Simulation summary

| crystal | space group | system | functional | remark | net magnetization [Bohr magnetons per atom] |
|---|---|---|---|---|---|
| 2H-vanadium(IV) selenide | P63/mmc | - | DFT-PBEsol | - | 0.3 |
| Fe1 Ga1 In1 Mn1 | Pmmm | -3% biaxial strain in the (010) plane, other dimensions held | LAK | - | 1.5 |
| B4 Mn1 W1 | Immm | - | PBEsol+SOC | - | 0.4 |
| Co1 Mo3 | Immm | +1% uniaxial strain along [001], other dimensions held | DFT-r2SCAN | - | 0.5 |
| antiperovskite Mn3HgN | Pm-3m | - | DFT-r2SCAN | not the ground state | 2.1 |
| Al1 Cl6 Cr1 | R-3 | - | mBJ | - | 0.4 |
| F2 Fe2 O1 Se2 Sr2 | I4/mmm | at 4 GPa | DFT-PBEsol | - | 0.8 |
| η-trimanganese dinitride | I4/mmm | -0.8% uniaxial strain along [001] | r²SCAN+rVV10 | - | 0.0 |